TlFeS2 [C2/m], (100) surface, 10.1 Å film by mBEEF (remark: not the ground state; doubtful) -> vacuum work function 4.25 eV
(110)-oriented AgAlO₂ surface [I-42d], 10.5 Å film by PBEsol -> electron affinity χ 5.09 eV
CrNb₃ [Fm-3m], neutral Nb vacancy (next to 4 Cr and 4 Nb), 32-atom cell by LAK -> average DOS within approximately ±0.4 eV of the Fermi level 1.086 states/eV per atom
Ba3SrIn2Ga2O10 [P1] by PBEsol -> formation enthalpy -2.33 eV/atom
AlAs₃In₅P₃ [P1], Si at the P position (site 3 of 3), 1 in 6 by r2SCAN -> ΔE_sub 2.03 eV
N₃PZn₂ [Cmc2₁], Se at the P position, 1 in 6 by r2SCAN+rVV10 -> ΔE_sub 6.19 eV
Ni₂Si₆Ti [P-3m1] by PET-OMat-S (machine-learned potential) -> c44 75.19 GPa, polycrystalline Poisson's ratio ν (Hill average) 0.298, longitudinal sound speed in the polycrystalline material 6.971 km s⁻¹, S-wave velocity of the polycrystalline material 3.740 km s⁻¹, elastic-constant Debye temperature TD 511.4 K
Mo₂S₆Ti [Cm], freestanding sheet, 2 layers by HSE06+D3(BJ) (remark: doubtful) -> electron affinity χ 5.98 eV
(100)-oriented F₅KRb₄ surface [I4/m], 8.8 Å film by HISS -> calculated energy band gap 7.22 eV
scheelite-type YVO4 [I41/a] by HSE06 -> calculated energy band gap 4.49 eV [observed: YVO4 (I41/amd): band gap = 3.8 eV]
(100)-oriented Co₂Sc₂Zn surface [Immm], 11.8 Å film by PBEsol -> surface energy γ 1.85 J m⁻²
F₆MoSr [I4/m] by PBEsol -> spin polarization P close to the Fermi level 100 %, maximum atom-resolved spin moment 1.649 μB
NiPS [Pca2₁], neutral S vacancy, 24-atom cell by HSE12s -> average DOS within approximately ±0.4 eV of the Fermi level 0.407 states/eV per atom
Sc₅Si₂Te [Fmmm], neutral Te-on-Sc antisite defect (9-fold site), 32-atom cell by r2SCAN -> avg. 1NN radial relaxation around the defect (+ outward, − inward) 0.060 Å, maximum host-atom displacement Δr_max 0.257 Å
Na₂O₃S [P-3], neutral O self-interstitial, 36-atom cell, from the pure elements by LDA (remark: doubtful: it includes the strain energy of another functional's geometry) -> ΔEf -2.89 eV
(110)-oriented MgNi₂Zr surface [Fm-3m], 4.4 Å film by PBEsol -> vacuum work function 3.74 eV